Simulation summary

Within MACE-MPA-0 (machine-learned potential), Cl3 P1 Sc2 [P4/mmm] is found to have an incompressibility of 55 GPa.
Within Tersoff (force field), C1 Si7 [P-43m] (-4.5% biaxial strain in (001), no Poisson relaxation) is found to have a strain energy per atom of 62.89 meV/atom and an avg. in-plane stress (+ = tension) of -14.72 GPa.
Within rev-vdW-DF2, Mo1 Pt1 Te4 [P-6m2] (+2% equibiaxial strain in (0001)) is found to have a cell parameter a of 3.721 Å, a lattice constant c of 13.01 Å, a ρ of 8.531 g cm⁻³, a mean nearest-neighbour distance of 2.742 Å, a minimum first-shell coordination distance d_min of Pt of 2.715 Å and a longest Pt bond length in the first coordination shell of 2.715 Å.
wurtzite cadmium monoxide was studied in HSE06, where its theoretical Eg equals 1.09 eV. Experimentally, CdO (Fm-3m) has an optical gap of 2.5 eV.
Hf1 Mo1 S4 [P-6m2] was studied in LDA (remark: doubtful: it includes the strain energy of another functional's geometry), where its formation energy from the elements equals -1.22 eV atom⁻¹.
Within LDA, S4 Ti1 Zr1 [I-4m2] is found to have a V/N of 20.4 Å^3/atom.
A freestanding sheet of Ga1 In3 S1 Se3 (strained -1.5% along both in-plane axes) was studied in r2SCAN (remark: doubtful), where its electron affinity χ equals 4.19 eV.
Within r2SCAN, C8 Si7 Sn1 [P3m1] (remark: doubtful: it includes the strain energy of another functional's geometry) is found to have a formation energy from the elements of -0.14 eV atom⁻¹.
Within PBE+D3(BJ), Hf1 S1 Se1 [P3m1] is found to have a Voigt–Reuss–Hill shear modulus of 27.26 GPa, a Young's modulus E in the Hill approximation of 66.04 GPa, a C11 of 132.5 GPa, a C12 of 25.57 GPa and a C13 of 8.55 GPa.
Within HSE06, a freestanding sheet of BN (boron nitride) is found to have an ionization energy of 6.62 eV.
Hg2 N2 Zn1 [I4/mmm] was studied in PET-MAD-S 1.6 (machine-learned potential) (remark: without LO-TO splitting), where its highest-frequency Γ mode without LO–TO splitting equals 639 cm^-1.
Within SevenNet-0 (machine-learned potential), Ni2GeSi [Pmc21] is found to have an incompressibility of 148 GPa.
Cs4Ni6AuPb2 [R-3m] was studied in PBE, where its theoretical gap between occupied and unoccupied bands at the sampled k-points (may overestimate the band gap, reported as 0 below 0.1 eV) equals 0.00 eV.
Within PBEsol, Ni1 Pt1 Si1 [F-43m] (at a pressure of 5 GPa) is found to have a D(E) averaged from about 0.2 eV below to about 0.2 eV above EF of 0.578 states/eV per atom and a ⟨vF⟩ of 6.930 10⁵ m/s.
Within LDA, VO2F [P4/mmm] (on the lattice of NbO2F) is found to have a magnetic moment per atom of 0.00 μB per atom.
Within PBE, HfWC2 [P4/mmm] is found to have a Debye temperature ΘD from the average sound velocity of 550.4 K.
Within SevenNet-l3i5 (machine-learned potential), BaPb2Sn3O9 [P4/mmm] (+4.5% uniaxial strain along [110], other dimensions held) is found to have a strain energy per atom of 20.81 meV/atom and a uniaxial stress (tension positive) of 9.982 GPa.
La2MnVO6 [P21/c] was studied in PBE+U, where its formation energy from the elements equals -3.16 eV atom⁻¹.
KFeF₃ (potassium trifluoroferrate(II)) [P4/mmm] was studied in r2SCAN (remark: doubtful), where its lattice constant c equals 4.121 Å.
Within LDA, rock-salt InN [Fm-3m] (remark: doubtful) is found to have a D(E) averaged from about 0.2 eV below to about 0.2 eV above EF of 0.030 states/eV per atom.
Within r2SCAN, Ga1 In1 Se2 [I222] (+3.6% biaxial strain in (001), no Poisson relaxation) is found to have a theoretical Eg of 0.48 eV.
AlBN2 [P3m1] (at 10 GPa) was studied in r2SCAN (remark: doubtful), where its effective mass of electrons equals 0.66 m0.
Hf1 O4 Sn1 [P2₁/c] was studied in LDA (remark: doubtful: it includes the strain energy of another functional's geometry), where its relative energy vs. the R-3m polymorph equals -70.80 meV/atom.
Al1 B1 N1 P1 [P3m1] (-1% equibiaxial strain in (0001)) was studied in GW (G₀W₀@PBEsol), where its theoretical minimum direct energy gap equals 2.345 eV.